When AlCu2Ag2 (space group No. 160) ((0001) plane strained biaxially by +1.6%, remaining dimensions unchanged) is calculated with DFT (r2SCAN), the density of states within about 0.2 eV of the Fermi level is 0.289 states/eV per atom.